Calculated properties

The band of the Hf-O stretch of O bonded to Hf and Mg (mixed with the Mg-O stretch of O bonded to Hf and Mg; one mode per cell) at the reacting site after the step Mg-O-H* + HfCl4 → Mg-O-HfCl3* + HCl (earlier: MgCp2 binds at O-H and loses Cp as CpH, then H2O replaces the grafted group's Cp with OH, releasing CpH) on α-cristobalite SiO2(101) slab bearing 4.9 single silanols (≡Si-OH) per square nanometer of surface (simulation cell of 1.6 nm²) was studied in PBEsol (remark: not checked against measurements; the product may have lower forms; rough, from few k-points), where its IR band intensity per simulation cell (sum over both field directions parallel to the surface) equals 450 km/mol.